Calculated properties

When Li3BN2 in #15 is calculated with r2SCAN+rVV10 (remark: without LO-TO splitting), the highest-frequency Γ mode without LO–TO splitting is 1723 cm-1.
We ran DFT (r2SCAN) on Li2MnSn in #225 and found that its mean atomic volume is 17 Å³ per atom.
We ran DD-r2SCANH on K2NiP2 in #63 and found that its DD-r2SCANH minimum direct gap minus fundamental gap is 0.06 eV.
When CuSbS2 in #62 is calculated with DFT (r2SCAN), the ρ is 4.64 g/cm³ and the crystal binding energy relative to isolated atoms is 3.36 eV per atom. Measurements on it find a density of 4.95 g/cm³ (chalcostibite).
We ran r2SCAN, from the optical spectrum on PdCd2 in Pnma (wavelength: 747, thickness: 10) and found that its intraband plasma frequency is 6.70 eV.
When BaSbH in #11 is calculated with DFT (r2SCAN), the formation enthalpy is -0.7 eV per atom.
We ran DFT-PBEsol on GeOsS in #31 and found that its magnetization M is 0.0 μ_B/atom.
We ran r2SCAN+rVV10 on BiScO2Br2 in #51 and found that its ρ is 6.25 g/cm³, its energy relative to competing phases is 98 meV atom⁻¹ and its crystal binding energy relative to isolated atoms is 4.70 eV per atom.